Calculated properties

TaCrP (space group Pnma) | r2SCAN with spin–orbit coupling | magnetocrystalline anisotropy constant: 0.82 MJ/m³ | magnetic anisotropy ΔE: 0.21 meV per magnetic atom | anisotropy field Ba: 3.9 T | magnetic hardness parameter √(K/(μ₀M_s²)): 1.94 | upper bound on (BH)_max: 55 kJ/m³
Ba3YbRuIrO9 (space group P63mc), 193Ir Mössbauer spectrum | DFT (r2SCAN) | iridium quadrupole splitting Δ: 5.55 mm/s | Vzz(Ir): 35.8 ×10²¹ V/m² | asymmetry parameter η of the Ir EFG tensor: 0.17
SrAuSn2 (space group P21/m), 197Au Mössbauer spectrum | DFT (r2SCAN) | gold quadrupole splitting Δ: -1.04 mm/s | Vzz(Au): -9.77 ×10²¹ V/m² | asymmetry parameter η of the Au EFG tensor: 0.03
Ba6Hf5S16 (space group I4/mmm), free holes | r2SCAN with spin–orbit coupling (remark: The undoped crystal's own electrons and holes change the coefficient by 10 μV/K or more up to 10¹⁹ per cm³ at 900 K, and the second set's often at heavier doping and lower temperature too. Those values, of which some even have their sign reversed, hang on the gap, and on giving electrons and holes the same relaxation time. r2SCAN usually makes a gap too narrow. HSE06 gives these bands a gap of 1.32 eV) | maximum S²σ/τ at 300 K: 14 ×10¹⁰ W/(m K² s) | maximum S²σ/τ at 600 K: 26 ×10¹⁰ W/(m K² s) | maximum S²σ/τ at 900 K: 39 ×10¹⁰ W/(m K² s)
TlInS2-III (space group P63/mmc), free holes | HSE06 with spin–orbit coupling | Seebeck coefficient (1e+21 cm⁻³ doping, 900 K): 81 uV/K
C20H22AuF6N2O6Sb (space group P-1) | r2SCAN+rVV10 | magnitude of CQ(Au): 823 MHz | highest Au NQR frequency: 414 MHz
CuAuIn2S4 (space group Fmm2) | DFT (r2SCAN) | magnitude of CQ(Au): 598 MHz | highest Au NQR frequency: 307 MHz
MgAl2O4(100) on top of tetragonal HfO2(001) | r2SCAN+rVV10 | work of separation per unit area: 2.27 J m⁻² | interface dipole barrier: -1.04 eV
SrYAl3O7 (space group Cmm2) | DFT (r2SCAN) (remark: signs depend on the cell's orientation) | electronic contribution to the Pockels coefficient r42: -0.13 pm/V
MgFePd2 (space group P4/mmm) | r2SCAN with spin–orbit coupling | magnetocrystalline anisotropy constant: -0.77 MJ/m³ | magnetic anisotropy ΔE: -0.28 meV per magnetic atom
NbIrAl2 (space group P4/mmm), 193Ir Mössbauer spectrum | DFT (r2SCAN) | iridium quadrupole splitting Δ: 1.58 mm/s | Vzz(Ir): 10.3 ×10²¹ V/m² | asymmetry parameter η of the Ir EFG tensor: 0.00
Sr2TiO(PO4)2 (space group Cc), native Ti interstitial | r2SCAN with HSE06 band edges (remark: further charges may be stable) | crossing-point barrier for nonradiative multiphonon hole capture by the center in charge state +3: 0.59 eV
monoclinic CuO (space group C2/c) | B3LYP | computed band gap: 2.52 eV
Ba2LaNbO6 (space group C2/m), La-on-Nb antisite defect, Δμ at the growth limit of lowest defect ΔHf | r2SCAN with HSE06 band edges (remark: further charges may be stable) | energy of formation for net charge -1 with the electron chemical potential at the VBM: 4.29 eV | energy of formation for net charge -2 with the electron chemical potential at the VBM: 5.55 eV
Y3IrO7 (space group Cmcm), 193Ir Mössbauer spectrum | DFT (r2SCAN) | Ir isomer shift relative to Ir metal: 0.03 mm/s | iridium quadrupole splitting Δ: 3.71 mm/s | Vzz(Ir): 21.6 ×10²¹ V/m² | asymmetry parameter η of the Ir EFG tensor: 0.85
LiLaP4O12 (space group C2/c), conduction electrons | HSE06 with spin–orbit coupling | maximum S²σ/τ at 300 K: 3.0 ×10¹⁰ W/(m K² s) | maximum S²σ/τ at 600 K: 7.6 ×10¹⁰ W/(m K² s) | maximum S²σ/τ at 900 K: 10 ×10¹⁰ W/(m K² s)